Simulation summary

Compound & Symmetry & Case & Functional & Result & expt. \\
\hline
Zr$_3$Ni & Cmcm & - & r2SCAN meta-GGA & formation energy -0.22 eV/atom & - \\
HgIn$_2$S$_4$ & Pmm2 & - & r2SCAN meta-GGA & density 5.05 g/cm³; energy above competing phases 84 meV/atom; cohesive energy 3.00 eV/atom & HgIn2S4 (spinel, Fd-3m): density 5.79 g/cm³ \\
AcPdSi$_3$ & I4mm & (100) surface & r2SCAN meta-GGA & barrier to splitting gaseous H2 in r2SCAN 0.50 eV; barrier to splitting adsorbed H2 in r2SCAN 0.62 eV; transition-state energy for splitting H2 in r2SCAN 0.50 eV; adsorption energy of whole H2 in r2SCAN -0.12 eV; energy of H2's fragments side by side in r2SCAN -0.14 eV & - \\
ZrPt$_2$Zn & Fm$\bar{3}$m & - & r2SCAN meta-GGA & volume 16.6 Å³/atom & - \\
Sr$_3$Ge$_2$O$_7$ & I4/mmm & - & r2SCAN meta-GGA & bulk modulus 152 GPa & - \\
Pt$_2$SnSb & Pmmn & (001) surface & RPBE & adsorption energy of CH3 by RPBE 0.97 eV & - \\
HfO$_2$ with an O vacancy on a threefold site next to Ti (Δμ(O) = −3 eV) & - & - & VASP (PBEsol, Makov-Payne) & relaxation energy of the first electron 0.955 eV; optical depth of the first electron 2.40 eV; correlation energy U 0.344 eV; binding energy 0.485 eV & - \\
In2O3: In2O3 with 1 Ga, 1 Sn and 1 H added, and 2 In and 1 O removed, in charge state +2, structure c10f62 & - & - & r2SCAN meta-GGA & energy from the start -1.20 eV & - \\
GdTeI & Pmmn & - & r2SCAN+rVV10 & calculated least direct gap 1.81 eV & - \\
TlS & Fm$\bar{3}$m & - & DFT (PBE) & magnetic moment 0.00 μB/atom & - \\
RbAlF$_4$ & P4/mbm & - & r2SCAN meta-GGA & hole self-trapping energy 1.69 eV; depth of the self-trapped hole's level 4.49 eV & - \\
sulvanite-type Cu$_3$NbTe$_4$ & - & - & r2SCANh & calculated band gap 1.64 eV & - \\